First-principles data

- Ta2N [P-31m]: r2SCAN density of states within about 0.4 eV of the Fermi level 0.353 states/eV per atom